Computed values

Formula & Space group & Theory & Result \\
\hline
Sn$_4$Ni$_5$Mn$_3$ & No. 164 & r2SCAN meta-GGA & maximum atomic magnetic moment μ$_{max}$ 3.89 μB; saturation magnetization 0.00 T; magnitude of the spin polarization at the Fermi level 0.00 %; energy by which FM order is favored over the best competing order -10 meV per magnetic atom \\
WVCrO$_6$ & No. 102 & r2SCAN meta-GGA & maximum atomic magnetic moment μ$_{max}$ 2.38 μB; saturation magnetization 0.00 T; energy by which FM order is favored over the best competing order -11 meV per magnetic atom \\
SnFe$_5$ & No. 164 & r2SCAN meta-GGA & maximum atomic magnetic moment μ$_{max}$ 2.87 μB; saturation magnetization 1.93 T; magnitude of the spin polarization at the Fermi level 35 %; energy by which FM order is favored over the best competing order 70 meV per magnetic atom \\
GaNi$_8$Fe$_7$ & No. 139 & r2SCAN meta-GGA & maximum atomic magnetic moment μ$_{max}$ 2.97 μB; saturation magnetization 1.62 T; magnitude of the spin polarization at the Fermi level 49 %; energy by which FM order is favored over the best competing order 76 meV per magnetic atom \\